First-principles data

transition-state theory on r²SCAN+rVV10 run on amorphous HfO2 surface with 6.7 F atoms per nm², MoCl5 adsorbed, supercell area 1.19 nm², p_gas = 10 Pa (remark: not checked against measurements; one patch of a glass that a learned potential made; the slab has a lower form) finished: log10 θ_mol,eq (fractional, non-reactive) at 250 °C = 0.0
optB88-vdW//r²SCAN+rVV10 run on clean TiN(100), Co(CO)3(NO) adsorbed on a full inhibitor layer of butanethiol (bound by BuSH → C4H9S* + ½ H2; 5.6 per nm²), less one molecule per cell,, 1.78 nm² of surface per supercell (remark: not checked against measurements; its electronic state is in doubt; the reference layer relaxed to a lower form) finished: adsorption energy for molecular (undissociated) adsorption, negative if favourable = -0.50 eV
r²SCAN+rVV10 run on pristine Ru(0001), reaction Ru(tmm)(CO)3 → C7H5O3Ru* + H* (by C-H scission; Ru(tmm)(CO)3 = tricarbonyl(trimethylenemethane)ruthenium) at a full inhibitor layer of 1,3-diisopropylimidazol-2-ylidene (bound by IiPr → C9H15N2* + ½ H2; 1.9 per nm²), 1.57 nm² of surface per supercell (remark: the inhibitors move aside, over an unknown barrier) finished: Bader atomic charge of the C atom taking part in the reaction, at the transition state = -0.35 e, Bader atomic charge of the H atom taking part in the reaction, at the transition state = -0.04 e
r²SCAN+rVV10 run on pristine W(110), HfCl4 adsorbed on a full inhibitor layer of (tert-butyl)(dimethylamino)dimethylsilane (bound by SiMe2(tBu)(NMe2) → SiC8H20N* + ½ H2; 2.0 per nm²), 1.48 nm² of surface per supercell (remark: it binds more strongly between the inhibitors) finished: shortest Cl–H distance between the molecule and an inhibitor (Cl in the molecule, H in the inhibitor) = 2.91 Å, Δz of the precursor's Hf from the undisturbed layer's top heavy atom, positive above it = 1.3 Å, total Bader charge of the adsorbed molecule = -0.03 e
transition-state theory on HSE06-D3(BJ)//r²SCAN+rVV10 run on Cl- and NH-capped β-Si3N4(0001) (6.0 and 6.0 sites/nm², respectively), reaction N-H* + HfCl4 → N-HfCl3* + HCl, supercell area 1.50 nm², p_gas = 10 Pa (remark: r2SCAN+rVV10 missed its lab check on sticking probabilities; a lower path may exist; with estimated vibrations) finished: base-10 logarithm of the per-site net rate in s⁻¹ at 150 °C, assuming no competing reactions = -38.0, base-10 logarithm of the per-site net rate in s⁻¹ at 250 °C, assuming no competing reactions = -30.8, base-10 logarithm of the per-site net rate in s⁻¹ at 350 °C, assuming no competing reactions = -25.9, base-10 logarithm of the per-site net rate in s⁻¹ at 450 °C, assuming no competing reactions = -22.4
transition-state theory on ωB97M-V//r²SCAN+rVV10 run on amorphous SiO2 with 4.1 OH per nm², HfCl4 adsorbed on a full inhibitor layer of benzoic acid (bound by PhCOOH + OH* → C7H5O2* + H2O; 3.4 per nm²), less one molecule per cell,, 1.45 nm² cell, gas at 10 Pa (remark: not checked against measurements; one patch of a glass that a learned potential made; the slab has a lower form; with estimated vibrations) finished: log10 θ_mol,eq (fractional, non-reactive) at 250 °C = 0.0
r²SCAN+rVV10 run on pristine Cu(111), reaction Ru(acac)3 → C15H20O6Ru* + H* (by C-H scission; Ru(acac)3 = tris(acetylacetonato)ruthenium), 1.48 nm² of surface per supercell (remark: not checked against measurements) finished: adsorbed-product state energy with respect to the isolated reactants = -1.27 eV